Calculated properties

We ran HSE06 on Ga on Si's site next to interstitial Cr in diamond cubic Si [Fd-3m] (charge +1, spin 2, about Cs symmetry, nucleus: Si with 4 Si at 2.33 to 2.42 Å and 1 Cr at 2.52 Å, 2.52 Å from the atom with the most spin, mean of 2 alike) (remark: the isotropic part lacks core polarization) and found that its eigenvalue of A(²⁹Si) closest to zero is 5.94 MHz, its ²⁹Si principal hyperfine coupling constant (intermediate in magnitude) is 7.57 MHz and its silicon-29 hyperfine interaction along the principal axis of strongest coupling is 9.66 MHz. We ran HSE06 on a defect pair of scandium substituting for silicon and beryllium substituting for silicon in 4H-SiC (4H polytype, charge 0, spin 1/2, on the quasi-cubic site of Si and the quasi-cubic site of Si, about C1 symmetry, nucleus: Si with 3 C at 1.81 to 1.83 Å, 2.93 Å from the atom with the most spin) (remark: the isotropic part lacks core polarization) and found that its eigenvalue of A(²⁹Si) closest to zero is 2.69 MHz, its ²⁹Si principal hyperfine coupling constant (intermediate in magnitude) is 3.21 MHz and its silicon-29 hyperfine interaction along the principal axis of strongest coupling is -12.7 MHz.